{"compound": "epsilon-SnCu3", "space_group": "Pmmn, No. 59", "method": "MACE-MPA-0 (machine-learned potential)", "lowest optical phonon at the zone centre (negative if imaginary) [cm⁻¹]": 83.12}